SrMg$_2$Ga$_4$Al in R$\bar{3}$m by DFT (r2SCAN) → worst-axis ρ$_{0λ}$ 44.6 ×10⁻¹⁶ Ω m²
C2H12Br4HgN6 in C2/c by DFT (r2SCAN) → r2SCAN-calculated gap in the absence of spin-orbit effects 3.25 eV
AgAuSn$_6$ in R$\bar{3}$ by DFT (r2SCAN) → mean Bader atomic volume of silver 22.5 Å³, mean Bader atomic volume of gold 25.9 Å³, mean Bader atomic volume of tin 25.9 Å³
RhPd$_4$Pt$_4$ in I4/mmm by DFT (r2SCAN) (remark: metallic, and in good metals electrons carry most of the heat) → bulk/shear modulus ratio 2.74, longitudinal acoustic velocity 4.52 km/s, transverse acoustic velocity 2.24 km/s, mean sound speed 2.51 km/s, θ$_D$ 303 K, κ$_L$,min 0.82 W/m-K